## LiBa2Ge in R3m
Meep, on r²SCAN results
wire-grid polarizer extinction ratio at 365 nm: 12.4 dB
wire-grid transmittance T at λ = 365 nm: 59 %

## Na4IrO4 in I4/m
r²SCAN results
remark: without scattering by spins
r2SCAN phonon thermal conductivity in the a direction at room temperature from Boltzmann transport theory: 4.83 W/mK
lattice thermal conductivity along the b axis at room temperature (BTE, r2SCAN): 4.83 W/mK
c-axis κ$_{lat}$ at room temperature from first-principles Boltzmann transport (r²SCAN): 4.16 W/mK
Tr(κ$_{L}$)/3 of the isotopically pure material at room temperature (BTE, r2SCAN functional): 4.61 W/mK
maximum directional lattice thermal conductivity at room temperature from the Boltzmann transport equation with r2SCAN: 4.83 W/mK

## Sr$_{2}$Ag$_{5}$Cd$_{5}$ intermetallic in #47
r²SCAN results
phonon-limited resistivity at room temperature along the most conductive direction (r2SCAN): 9.31 micro-ohm cm

## silver mercury indium sulfide AgHg$_{2}$InS$_{4}$ in #8
HSE06 results
calculated E$_{gap}$: 0.7 eV

## Fe7C3 in P63mc
r²SCAN results
total magnetic moment per atom: 1.5 μB/atom

## indium aluminum nitride InAl$_{2}$N$_{3}$ in #36
r²SCAN results
calculated minimum vertical gap between the valence and conduction bands: 2.78 eV

## Re$_{4}$As$_{5}$S$_{4}$ in #216
r²SCAN results
rigidity modulus: 60 GPa
Young modulus: 150 GPa

## BaZn2O3 in Immm
HSE06 results
calculated minimum vertical gap between the valence and conduction bands: 3.66 eV